ordered In₀.₅Al₀.₅N in P3m1, No. 156 (-0.8% biaxial strain parallel to (0001)) was studied in SevenNet-l3i5 (machine-learned potential), where its volume per atom equals 13.1 A^3/atom.